DFT results

Ho3Ru4Si12 in Cmce by r2SCAN => E_f -0.67 eV atom⁻¹
Ca2Ni4SiP3 in P4mm by r2SCAN => E_f -0.87 eV atom⁻¹
manganese telluride in Pnma by r2SCAN+rVV10 => E_f -0.52 eV atom⁻¹; vs experiment: MnTe (NiAs type, P63/mmc): formation enthalpy = -0.5768 eV/atom
ZrV8W3 in P3m1 by r2SCAN => E_f -0.02 eV atom⁻¹
Ba5Sn2Te2 in Cmce by r2SCAN+rVV10 => E_f -1.42 eV atom⁻¹
MgMnRh2 in Fm-3m by r2SCAN => E_f -0.47 eV atom⁻¹
In7AlSb8 in F-43m by r2SCAN+rVV10 => E_f -0.20 eV atom⁻¹
lead thiosilicate in P2_1/c by r2SCAN => E_f -0.75 eV atom⁻¹
Ca4H6O in P42/nmc by r2SCAN => E_f -1.10 eV atom⁻¹
Cm3P2S in Immm by r2SCAN => E_f -1.89 eV atom⁻¹
LiAgCeCl6 in P-31c by r2SCAN+rVV10 => E_f -1.89 eV atom⁻¹
YMg16Al12 in R3m by r2SCAN => E_f -0.07 eV atom⁻¹
KLiMnN2 in C2/m by r2SCAN => E_f -0.46 eV atom⁻¹
Y2Cu2Bi in P4/mbm by r2SCAN => E_f -0.48 eV atom⁻¹
LaY2Pd2AgIn3 in Amm2 by r2SCAN => E_f -0.76 eV atom⁻¹
Hf3NbGa2 in Cmmm by r2SCAN => E_f -0.40 eV atom⁻¹